trigonal Nb$_3$MoAl$_2$C$_2$ (space group P3m1) was studied in rMGGAC, where its DOS near E$_F$ (about ±0.2 eV) equals 0.353 states/eV per atom.
trigonal LaPtAlO$_6$ (space group P312) was studied in OFR2, where its DOS near E$_F$ (about ±0.2 eV) equals 0.890 states/eV per atom.
orthorhombic Pt$_5$Zn$_3$ (space group Cmmm) was studied in HSE06 hybrid DFT, where its DOS near E$_F$ (about ±0.2 eV) equals 0.362 states/eV per atom.
Within PBEsol+SOC, tetragonal HfTa$_2$Fe$_3$ (space group P4/mmm) is found to have a DOS near E$_F$ (about ±0.2 eV) of 0.748 states/eV per atom, a largest local spin magnetic moment μ$_{spin}$ of 0.989 Bohr magnetons and a largest single-atom μ$_{orb}$ (magnitude) of 0.035 Bohr magnetons.
Zr3Ti3N (space group P1) (at 4.5 GPa) was studied in DFT (PBEsol), where its DOS near E$_F$ (about ±0.2 eV) equals 1.073 states/eV per atom.
Within vdW-DF2, Cu7Sn3 (space group C2/m) (+1.5% uniaxial strain along [001]) is found to have a DOS near E$_F$ (about ±0.2 eV) of 0.312 states/eV per atom.
orthorhombic MoWCo$_4$Ni$_2$ (space group Cmmm) ((010) in-plane biaxial strain of +1.2%) was studied in HSE06 hybrid DFT, where its DOS near E$_F$ (about ±0.2 eV) equals 0.535 states/eV per atom, its E(ε) − E(0) equals 3.775 meV/atom and its mean biaxial stress (tension positive) equals 4.389 GPa.
rhombohedral SnZn$_4$Te$_5$ (space group R$\bar{3}$m) was studied in HSE06 hybrid DFT, where its DOS near E$_F$ (about ±0.2 eV) equals 0.098 states/eV per atom.